Calculated properties

compound, case, functional, remark, result
"bare tetragonal SrTiO3(001), TiO2-ended", "ordered monolayer of the alcohol C10H5F17O (R-OH → RO* + H*, R = 1H,1H,2H,2H-perfluorodecyl, H* on a surface anion), 3.3 molecules/nm², 1 per cell", rev-vdW-DF2, not checked against measurements, "monolayer formation energy per molecule from the uncoated substrate and the vapor (negative values favorable) -1.95 eV; areal reaction energy ΔE/A (uncoated surface and gas as reference, ΔE < 0 favorable) -6.5 eV/nm²"
bare monoclinic HfO2(001), "ordered monolayer of the phosphonic acid C6H2F5O3P (R-PO(OH)2 → RPO3H* + H*, R = pentafluorophenyl, H* on a surface anion), 2.53 molecules per nm², 2 per cell", optB88-vdW on rev-vdW-DF2 geometries, "not checked against measurements; the surface may rebuild to a lower form; protons moved, so the layer isn't quite the equation's product; includes a rearrangement of the surface", monolayer formation energy per molecule from the uncoated substrate and the vapor (negative values favorable) -4.40 eV
pristine NiAl(110), "ordered monolayer of the phosphonic acid C8H19O3P (R-PO(OH)2 → RPO3H* + ½ H2, R = octyl), 3.46 molecules/nm², 2 per cell", optB88-vdW on rev-vdW-DF2 geometries, not checked against measurements, monolayer formation energy per molecule from the uncoated substrate and the vapor (negative values favorable) -3.26 eV
uncoated rutile-phase TiO2(110), "ordered monolayer of the sulfonic acid C4H10O3S (R-SO3H → RSO3* + H*, R = butyl, H* on a surface anion), 5.23 molecules/nm², 2 per cell", rev-vdW-DF2, "not checked against measurements; sensitive to the slab's thickness; not every molecule is bonded to the surface; protons moved, so the layer isn't quite the equation's product", "monolayer formation energy per molecule from the uncoated substrate and the vapor (negative values favorable) -1.71 eV; areal reaction energy ΔE/A (uncoated surface and gas as reference, ΔE < 0 favorable) -8.9 eV/nm²"
pristine GaN(10-10), "ordered monolayer of the thiol C6H5F9S (R-SH → RS* + H*, R = 1H,1H,2H,2H-perfluorohexyl, H* on a surface anion), 3.04 molecules/nm², 1 per cell", r2SCAN+rVV10 on rev-vdW-DF2 geometries, not checked against measurements, monolayer formation energy per molecule from the uncoated substrate and the vapor (negative values favorable) -3.41 eV
pristine Al(111), "ordered monolayer of the carboxylic acid C12H24O2 (R-COOH → RCOO* + ½ H2, R = undecyl), 4.15 molecules/nm², 2 per cell", r2SCAN+rVV10 on rev-vdW-DF2 geometries, not checked against measurements; a thicker slab binds a little more weakly, monolayer formation energy per molecule from the uncoated substrate and the vapor (negative values favorable) -2.61 eV
"hydroxylated wurtzite ZnO(0001), with 5.6 bridging OH per nm²", "ordered monolayer of the aminosilane C8H21NSi (O-H* + R-SiMe2(NMe2) → O-SiMe2R* + HNMe2, R = butyl), 2.77 molecules per nm², 1 per cell", rev-vdW-DF2, not checked against measurements; the polar slab has an unscreened field, "monolayer formation energy per molecule from the uncoated substrate and the vapor (negative values favorable) -1.13 eV; areal reaction energy ΔE/A (uncoated surface and gas as reference, ΔE < 0 favorable) -3.1 eV/nm²"
uncoated rutile-phase SnO2(110), "ordered monolayer of the carboxylic acid C7H5F9O2 (R-COOH → RCOO* + H*, R = 1H,1H,2H,2H-perfluorohexyl, H* on a surface anion), 2.33 molecules/nm², 1 per cell", optB88-vdW on rev-vdW-DF2 geometries, not checked against measurements; sensitive to the slab's thickness, monolayer formation energy per molecule from the uncoated substrate and the vapor (negative values favorable) -3.34 eV
pristine Nb(110), "ordered monolayer of the thiol C4H10S (R-SH → RS* + ½ H2, R = butyl), 3.72 molecules/nm², 2 per cell", r2SCAN+rVV10 on rev-vdW-DF2 geometries, not checked against measurements, monolayer formation energy per molecule from the uncoated substrate and the vapor (negative values favorable) -3.25 eV; work function of the bare surface 4.68 eV
pristine m-WO3(001), "ordered monolayer of the phosphonic acid C7H9O3P (R-PO(OH)2 → RPO3H* + H*, R = benzyl, H* on a surface anion), 3.69 molecules/nm², 2 per cell", rev-vdW-DF2, "not checked against measurements; protons moved, so the layer isn't quite the equation's product", "monolayer formation energy per molecule from the uncoated substrate and the vapor (negative values favorable) -2.36 eV; areal reaction energy ΔE/A (uncoated surface and gas as reference, ΔE < 0 favorable) -8.7 eV/nm²"
pristine Ta(110), "ordered monolayer of the thiol C11H25NS (R-SH → RS* + ½ H2, R = 11-aminoundecyl), 4.35 molecules/nm², 1 per cell", r2SCAN+rVV10 on rev-vdW-DF2 geometries, not checked against measurements, monolayer formation energy per molecule from the uncoated substrate and the vapor (negative values favorable) -3.98 eV; work function of the bare surface 5.01 eV
pristine Rh(111), "ordered monolayer of the alkyne C10H18 (R-C≡CH → RCC* + ½ H2, R = octyl), 5.36 molecules/nm², 1 per cell", r2SCAN+rVV10 on rev-vdW-DF2 geometries, not checked against measurements, monolayer formation energy per molecule from the uncoated substrate and the vapor (negative values favorable) -2.76 eV; work function of the bare surface 5.25 eV
"Si(111), with one OH on each top Si atom", "ordered monolayer of the aminosilane C12H29NSi (O-H* + R-SiMe2(NMe2) → O-SiMe2R* + HNMe2, R = octyl), 2.23 molecules/nm², 2 per cell", optB88-vdW on rev-vdW-DF2 geometries, not checked against measurements, monolayer formation energy per molecule from the uncoated substrate and the vapor (negative values favorable) -1.59 eV
bare RuAl(110), "ordered monolayer of the amine C6H7N (R-NH2 → RNH2*, R = phenyl), 3.99 molecules per nm², 2 per cell", optB88-vdW on rev-vdW-DF2 geometries, not checked against measurements; r2SCAN+rVV10's magnetism here may be an artefact, monolayer formation energy per molecule from the uncoated substrate and the vapor (negative values favorable) -1.17 eV
pristine Au(111), "ordered monolayer of the thiol C11H24OS (R-SH → RS* + ½ H2, R = 11-hydroxyundecyl), 4.58 molecules/nm², 1 per cell", optB88-vdW on rev-vdW-DF2 geometries, not checked against measurements; without the metal adatoms that real thiolates bind; without the herringbone reconstruction, monolayer formation energy per molecule from the uncoated substrate and the vapor (negative values favorable) -1.87 eV
Ge(111):H (1 H per topmost Ge), "ordered monolayer of the alkyne C8H6 (Ge-H* + R-C≡CH → Ge-CH=CHR*, R = phenyl), 4.81 molecules/nm², 2 per cell", optB88-vdW on rev-vdW-DF2 geometries, not checked against measurements, monolayer formation energy per molecule from the uncoated substrate and the vapor (negative values favorable) -2.37 eV
bare Co(0001), "ordered monolayer of the carboxylic acid C13H10O2 (R-COOH → RCOO* + ½ H2, R = biphenyl-4-yl), 4.76 molecules per nm², 2 per cell", r2SCAN+rVV10 on rev-vdW-DF2 geometries, not checked against measurements, monolayer formation energy per molecule from the uncoated substrate and the vapor (negative values favorable) -1.82 eV; work function of the bare surface 5.13 eV
pristine Ti(0001), "ordered monolayer of the thiol C10H5F17S (R-SH → RS* + ½ H2, R = 1H,1H,2H,2H-perfluorodecyl), 2.69 molecules/nm², 1 per cell", rev-vdW-DF2, "not checked against measurements; r2SCAN+rVV10's magnetism here may be an artefact; without spin, though the layer may be magnetic", "monolayer formation energy per molecule from the uncoated substrate and the vapor (negative values favorable) -3.60 eV; areal reaction energy ΔE/A (uncoated surface and gas as reference, ΔE < 0 favorable) -9.7 eV/nm²"
pristine Ni(111), "ordered monolayer of the amine C8H19N (R-NH2 → RNH2*, R = octyl), 3.85 molecules/nm², 1 per cell", BEEF-vdW on rev-vdW-DF2 geometries, not checked against measurements, monolayer formation energy per molecule from the uncoated substrate and the vapor (negative values favorable) -0.79 eV; work function of the bare surface 5.28 eV
pristine Ru(0001), "ordered monolayer of the carboxylic acid C12H22O2 (R-COOH → RCOO* + ½ H2, R = undec-10-enyl), 3.97 molecules/nm², 1 per cell", optB88-vdW on rev-vdW-DF2 geometries, not checked against measurements, monolayer formation energy per molecule from the uncoated substrate and the vapor (negative values favorable) -2.53 eV
bare Mo(110), "ordered monolayer of the alcohol C10H5F17O (R-OH → RO* + ½ H2, R = 1H,1H,2H,2H-perfluorodecyl), 2.38 molecules per nm², 1 per cell", BEEF-vdW on rev-vdW-DF2 geometries, not checked against measurements, monolayer formation energy per molecule from the uncoated substrate and the vapor (negative values favorable) -2.22 eV; work function of the bare surface 4.80 eV
pristine Ir(111), "ordered monolayer of the phosphonic acid C11H25O3P (R-PO(OH)2 → RPO3H* + ½ H2, R = undecyl), 5.24 molecules/nm², 1 per cell", BEEF-vdW on rev-vdW-DF2 geometries, not checked against measurements; a thicker slab probably binds a little more strongly, monolayer formation energy per molecule from the uncoated substrate and the vapor (negative values favorable) -1.11 eV
α-quartz SiO2(10-10) with 7.6 vicinal silanols per nm², "ordered monolayer of the silanetriol C6H8O3Si (O-H* + R-Si(OH)3 → O-Si(OH)2R* + H2O, R = phenyl), 3.82 molecules/nm², 2 per cell", optB88-vdW on rev-vdW-DF2 geometries, not checked against measurements; the silanes aren't cross-linked, monolayer formation energy per molecule from the uncoated substrate and the vapor (negative values favorable) -0.93 eV
pristine Cu(100), "ordered monolayer of the thiol C11H22S (R-SH → RS* + ½ H2, R = undec-10-enyl), 3.94 molecules/nm², 1 per cell", rev-vdW-DF2, not checked against measurements; without the metal adatoms that real thiolates bind, "monolayer formation energy per molecule from the uncoated substrate and the vapor (negative values favorable) -2.27 eV; areal reaction energy ΔE/A (uncoated surface and gas as reference, ΔE < 0 favorable) -8.9 eV/nm²"